Simulation summary

r2SCAN meta-GGA predicts that MnFeCo4 (P3m1, #156) has a compression modulus of 187 GPa.
r2SCAN meta-GGA gives Sr2IrIn2As3 (P-6m2, #187) a net magnetic moment μ of 0.00 μB per atom.
isotropic Eliashberg theory in r²SCAN predicts that CuGa2Al2 (I4/mmm) (spin-orbit: if heavy) has an isotropic Eliashberg Tc of 1.3 K.
r2SCAN meta-GGA gives Ca3LaIr (Pm-3m, #221) a formation energy from the elements of -0.06 eV atom⁻¹.